Computed values

At the r²SCAN+rVV10 level, a 5-layer stack of WSe2 in AbA BcB CaC AbA BaB stacking (sites labeled bottom to top, uppercase for anions and lowercase for cations) (remark: not checked against measurements) shows a V_2 − V_1 (mean electrostatic potential at each layer's atoms, layers numbered from the bottom) of -40.1 mV, a transferred electron density Δn from layer 1 (lower) to layer 2 (upper) of 1.34 ×10¹² cm⁻², a V_3 − V_2 (mean electrostatic potential at each layer's atoms, layers numbered from the bottom) of -48.6 mV, a transferred electron density Δn from layer 2 (lower) to layer 3 (upper) of 1.44 ×10¹² cm⁻², a V_4 − V_3 (mean electrostatic potential at each layer's atoms, layers numbered from the bottom) of -48.5 mV and a transferred electron density Δn from layer 3 (lower) to layer 4 (upper) of 1.44 ×10¹² cm⁻².

At the optB86b-vdW level, a 5-layer stack of WS2 in AbA BcB CbC BaB AbA stacking (sites labeled bottom to top, uppercase for anions and lowercase for cations) (remark: not checked against measurements) shows a V_2 − V_1 (mean electrostatic potential at each layer's atoms, layers numbered from the bottom) of -49.8 mV, a V_3 − V_2 (mean electrostatic potential at each layer's atoms, layers numbered from the bottom) of -0.5 mV, a V_4 − V_3 (mean electrostatic potential at each layer's atoms, layers numbered from the bottom) of -57.2 mV and a V_5 − V_4 (mean electrostatic potential at each layer's atoms, layers numbered from the bottom) of -7.9 mV.

According to r²SCAN+rVV10, a 4-layer stack of InSe in AbbA CaaC BccB CbbC stacking (sites lettered from the bottom, anions in capitals) (remark: not checked against measurements) has a V_2 − V_1 (mean electrostatic potential at each layer's atoms, layers numbered from the bottom) of 15.2 mV, a transferred electron density Δn from layer 1 (lower) to layer 2 (upper) of -0.42 ×10¹² cm⁻², a V_3 − V_2 (mean electrostatic potential at each layer's atoms, layers numbered from the bottom) of 0.8 mV, a transferred electron density Δn from layer 2 (lower) to layer 3 (upper) of -0.30 ×10¹² cm⁻², a V_4 − V_3 (mean electrostatic potential at each layer's atoms, layers numbered from the bottom) of -15.0 mV and a transferred electron density Δn from layer 3 (lower) to layer 4 (upper) of 0.14 ×10¹² cm⁻².

According to rev-vdW-DF2, a 3-layer stack of WSi2N4 in AbBcBbA BcCaCcB CbBaBbC stacking (sites labeled bottom to top, uppercase for anions and lowercase for cations) (remark: not checked against measurements) has a V_2 − V_1 (mean electrostatic potential at each layer's atoms, layers numbered from the bottom) of 141.4 mV and a V_3 − V_2 (mean electrostatic potential at each layer's atoms, layers numbered from the bottom) of -0.6 mV.

At the rev-vdW-DF2 with spin-orbit coupling level, a 3-monolayer-thick GaSe film stacked AbbA/BccB/CaaC from bottom to top (sites labeled bottom to top, uppercase for anions and lowercase for cations) (remark: not checked against measurements) shows a V_2 − V_1 (mean electrostatic potential at each layer's atoms, layers numbered from the bottom) of -14.1 mV and a V_3 − V_2 (mean electrostatic potential at each layer's atoms, layers numbered from the bottom) of -34.9 mV.

At the HSE06 on r²SCAN+rVV10 geometries level, a 5-layer stack of H-MoTe2 in AbA CaC AbA CaC AbA stacking (sites lettered from the bottom, anions in capitals) (remark: not checked against measurements) shows a V_2 − V_1 (mean electrostatic potential at each layer's atoms, layers numbered from the bottom) of 57.1 mV, a V_3 − V_2 (mean electrostatic potential at each layer's atoms, layers numbered from the bottom) of -48.5 mV, a V_4 − V_3 (mean electrostatic potential at each layer's atoms, layers numbered from the bottom) of 48.5 mV and a V_5 − V_4 (mean electrostatic potential at each layer's atoms, layers numbered from the bottom) of -57.1 mV.

At the HSE06 on r²SCAN+rVV10 geometries level, a 4-layer stack of BN in Ab Ca Ab Ba stacking (sites lettered from the bottom, anions in capitals) (remark: not checked against measurements) shows a V_2 − V_1 (mean electrostatic potential at each layer's atoms, layers numbered from the bottom) of -87.3 mV, a V_3 − V_2 (mean electrostatic potential at each layer's atoms, layers numbered from the bottom) of 112.3 mV and a V_4 − V_3 (mean electrostatic potential at each layer's atoms, layers numbered from the bottom) of -18.9 mV.

At the r²SCAN+rVV10 level, a van der Waals stack of 3 MoS₂ monolayers arranged as AbA CaC AcA (sites labeled bottom to top, uppercase for anions and lowercase for cations) (remark: not checked against measurements) shows a V_2 − V_1 (mean electrostatic potential at each layer's atoms, layers numbered from the bottom) of 61.4 mV, a transferred electron density Δn from layer 1 (lower) to layer 2 (upper) of -1.78 ×10¹² cm⁻², a V_3 − V_2 (mean electrostatic potential at each layer's atoms, layers numbered from the bottom) of -7.4 mV and a transferred electron density Δn from layer 2 (lower) to layer 3 (upper) of 0.10 ×10¹² cm⁻².